Computed values

Within PBEsol ΔSCF on r2SCAN+rVV10 geometries, an O atom (in C9H24N3O3Zr; bonded to 2 O) of the adsorbed product of the step O-Zr(NEtMe)3* + O3 → O-Zr(NEtMe)2(NMeCHMe-OOOH)* (earlier: Zr(NEtMe)4 binds at O-H and loses NEtMe as HNEtMe) on α-cristobalite SiO$_2$ (101) with silanol number α$_{OH}$ = 4.9 nm⁻² (single silanols) (surface concentration Γ = 0.61 nm⁻²) (remark: not checked against measurements; the product may have lower forms; less sure, as electrons probably drifted into a level that the hole pulls down) is found to have a core-level O 1s binding-energy shift relative to O bonded to 2 O in gaseous O$_3$ of -7.09 eV.
Within RPBE//rev-vdW-DF2, the reaction Ir(C2H4)2(Cp)* → Ir(cyclo[CCHCHCHCH])(C2H4)2* + H* on Ir(100) (remark: this method puts whole depositions too far uphill; an adsorbate's ring lies on the surface, and has nearly left its metal) is found to have a reaction energy with each species adsorbed separately of -2.55 eV.
Within r2SCAN, an O atom (bonded to 4 In; 3.44 Å from the defect) at an O vacancy with one H 4.2 Å away (charge -1; as H on metal; the missing O was bonded to 1 In and 2 Ga; the metals nearest to the vacant site are Zn at 1.7 Å, In at 1.8 Å, In at 2.3 Å, In at 2.4 Å and Ga at 3.5 Å) in amorphous InGaZnO_x (In/Ga/Zn molar ratio 4/1/1) (remark: such values missed their lab check; a learned potential made the glass; metals trap two of the electrons, and in HSE06 such forms are almost never as stable as charge +1) is found to have a ¹⁷O QCC (C_Q) of 0.75 MHz and an EFG asymmetry parameter η of 0.55.
Within HSE06 on r2SCAN geometries, an O atom (bonded to 2 In and 1 Zn; 3.53 Å from the defect) at an O vacancy holding two H (charge 0; as two H on metals; the missing O was bonded to 4 In; nearest metals In at 2.2 Å, In at 2.3 Å, In at 2.4 Å, In at 2.8 Å and Zn at 3.0 Å) in amorphous InGaZnO_x (In/Ga/Zn molar ratio 2/1/3) (remark: such values missed their lab check; a learned potential made the glass) is found to have a ¹⁷O QCC (C_Q) of 4.12 MHz.
Within LAK on r2SCAN geometries, an O atom (bonded to 3 Zn; 3.55 Å from the defect) at interstitial H (charge -1; as a hydroxyl; nearest metals Ga at 2.3 Å, Zn at 2.3 Å, Zn at 2.6 Å, Zn at 2.7 Å and Zn at 2.8 Å) in amorphous InGaZnO_x (In/Ga/Zn molar ratio 1/3/6) (remark: such values missed their lab check; a learned potential made the glass; metals trap two of the electrons, and in HSE06 such forms are almost never as stable as charge +1; the sign means little, as η is near 1) is found to have a ¹⁷O QCC (C_Q) of -2.80 MHz.
An O atom (bonded to 2 In and 2 Zn; 2.97 Å from the defect) at interstitial H (charge -1; as H on metal; nearest metals Zn at 1.6 Å, Zn at 1.9 Å, In at 2.0 Å, Zn at 2.2 Å and In at 3.4 Å) in amorphous In-Ga-Zn oxide (In:Ga:Zn = 5:1:6) was studied in r2SCAN (remark: not checked against measurements; a learned potential made the glass; usually not the lowest form at this charge; without the cell's charged background, about 0.2 eV higher per unit of positive charge; with the core hole its sign may differ), where its initial-state oxygen 1s core-electron binding energy minus its mean value in the film without defects equals -0.17 eV and its O 1s binding energy shift without final-state effects, relative to the same atom in the absence of the defect equals -0.02 eV.
Within RPBE ΔSCF on r2SCAN+rVV10 geometries, a Si atom (in a molecule with no bond to the surface; bonded to C and 3 Cl) of intact adsorbed Si(nPr)Cl3 on clean Cu(111) (surface concentration Γ = 1.14 nm⁻²) (remark: its lab check passed, but had no case like this; at best metastable, as a reacted form is lower; a charge-transfer final state, so the main line may lie higher) is found to have a Si 2p3/2 core-level binding energy (CLBE, Fermi-level reference, aligned to one measured peak) of 102.77 eV.
Within rev-vdW-DF2 + harmonic transition-state theory, inward migration of B at the mixed Si/Ti-terminated (131) surface of C54-TiSi$_2$ (a < b < c axes, 1.4 B atoms/nm² coverage, out of the favoured surface site into the favoured site at most 2.15 Å below the surface) (remark: not checked against measurements; a lower minimum on the outer side makes the barrier from there higher; the saddle leads to a state with a displaced host atom) is found to have a log₁₀[k(200 °C)/s⁻¹] of 8.8, a log₁₀[k(300 °C)/s⁻¹] of 9.5 and a log₁₀[k(400 °C)/s⁻¹] of 10.0.
interstitial O in the HfO$_2$/Si(001) interface region (lower Si(001)/HfO$_2$ interface 2, 0.6 Å into the Si, charge +2 bonded to 2 Si, charge 0 bonded to 2 Si) was studied in HSE06 (remark: one site in one model; this method missed its lab check), where its ε(+2/0) − E$_{VBM}$, Si equals 0.37 eV, its distance of the (+2/0) trap level below E$_C$ of Si equals 0.75 eV, its trap energy E$_T$ − E$_V$ for the +2/0 transition, with respect to the a-HfO$_2$ valence band equals 3.24 eV and its (+2/0) charge transition level below the CBM of amorphous HfO$_2$ equals 2.32 eV.
Al(C2H5)3I adsorbed on Al/Cu-terminated η2-CuAl(001) (axes b < c < a) was studied in rev-vdW-DF2, where its d$_{min}$(C–Al), adsorbate C to surface Al equals 2.08 angstrom, its d$_{min}$(I–Al), adsorbate I to surface Al equals 2.83 angstrom, its longest intra-adsorbate Al-C bond length equals 2.26 angstrom, its longest C–C bond in the adsorbed species equals 1.54 angstrom and its adsorbate Al–I bond length equals 2.73 angstrom.
Within TASK on r2SCAN geometries, GaP (F-43m) with Ge on 3.12% of the Ga sites (7.7×10²⁰ cm⁻³) (periodic array of neutral dopants, at the undoped r2SCAN lattice, no spin-orbit coupling) (remark: not checked against measurements; its carriers are neither clearly free nor bound) is found to have a theoretical ⟨E⟩ − E$_v$ of the majority-spin impurity band in the bandgap of 2.26 eV, a theoretical offset from the valence band maximum to the bottom of the majority-spin in-gap dopant band of 1.87 eV, a theoretical E$_{top}$ − E$_{VBM}$ of the majority-spin in-gap impurity band of 2.40 eV, an in-gap impurity band filling (majority spin) of 73 %, a Ge character of the majority-spin in-gap impurity band of 25 % and a degree of localisation of the majority-spin in-gap impurity band on the atoms neighbouring Ge of 37 %.
A Ga atom (bonded to 5 O; 3.78 Å from the defect) at an O vacancy (charge 0; the missing O was bonded to 3 Ga and 1 Zn; nearest metals Ga at 1.4 Å, Ga at 1.8 Å, Ga at 2.4 Å, Zn at 2.5 Å and Ga at 3.7 Å) in amorphous InGaZnO_x (In/Ga/Zn molar ratio 1/4/1) was studied in r2SCAN (remark: not checked against measurements; a learned potential made the glass; with the core hole its sign may differ), where its initial-state gallium 1s core-electron binding energy minus its mean value in the film without defects equals -0.08 eV and its Ga 1s binding energy shift without final-state effects, relative to the same atom in the absence of the defect equals -0.10 eV.